DFT results

[r2SCAN] Li₃Ag₂F₄ (No. 156): magnetic moment per atom = 0.0 μ_B/atom
[r2SCAN] LaBi₂ (No. 12): magnetic moment per atom = 0.0 μ_B/atom
[r²SCAN+U] SmBiAl₂Mo₂O₁₂ (No. 7) (remark: 4f moments left out): magnetic moment per atom = 0.0 μ_B/atom
[r²SCAN+rVV10] KGaSb₄ (No. 62): magnetic moment per atom = 0.0 μ_B/atom
[r2SCAN] Nb2Mo3Ge3 (I4/m): magnetic moment per atom = 0.0 μ_B/atom
[r2SCAN] Sr₂SiSb₄ (No. 122): magnetic moment per atom = 0.0 μ_B/atom
[r²SCAN+U] mullite-type SmMn₂O₅ (remark: 4f moments left out): magnetic moment per atom = 0.0 μ_B/atom
[r2SCAN] KBa₂SrTi₂Ta₂O₁₂ (No. 115): magnetic moment per atom = 0.0 μ_B/atom
[r2SCAN] Mg2Rh3B2 (Cmmm): magnetic moment per atom = 0.0 μ_B/atom
[r2SCAN] Y₂Ag₇O₂Br₇Cl₂ (No. 139): magnetic moment per atom = 0.0 μ_B/atom
[r2SCAN] B₂SbP (No. 122): magnetic moment per atom = 0.0 μ_B/atom
[r²SCAN+U] CuMoO₄-III: magnetic moment per atom = 0.0 μ_B/atom
[r2SCAN] Sc₂SiBSe (No. 187): magnetic moment per atom = 0.0 μ_B/atom
[rev-vdW-DF2] α-CF₄ (No. 15): magnetic moment per atom = 0.0 μ_B/atom
[r2SCAN] HfZr2Pd (P4/nmm): magnetic moment per atom = 0.0 μ_B/atom
[r2SCAN] chalcopyrite MgSnSb₂: magnetic moment per atom = 0.0 μ_B/atom
[r2SCAN] Mg₂ZnF₆ (No. 65): magnetic moment per atom = 0.0 μ_B/atom
[HSE06] Cu4TiSe4 (R3m): magnetic moment per atom = 0.0 μ_B/atom
[r2SCAN] MgS (F-43m): magnetic moment per atom = 0.0 μ_B/atom
[r²SCAN+rVV10] MoO3 (R3c): magnetic moment per atom = 0.0 μ_B/atom
[r2SCAN] Fe₄Pd₅ (No. 139): magnetic moment per atom = 1.6 μ_B/atom
[r2SCAN] Hf2TiPt3Zn3 (P63/mmc) (remark: the magnetic order is undecided): magnetic moment per atom = 0.0 μ_B/atom
[r2SCAN] Na2LiTaNb2O6 (P63/mmc): magnetic moment per atom = 0.0 μ_B/atom
[r2SCAN] Ta₃Tc (No. 123): magnetic moment per atom = 0.0 μ_B/atom